DFT results

CGeHfZr (space group P-6m2, no. 187) was studied in r2SCAN, where its CIE L* equals 77, its redness (a*) equals 0.00, its CIE 1976 b* coordinate equals 0.00 and its metric chroma C*$_{ab}$ equals 0.00.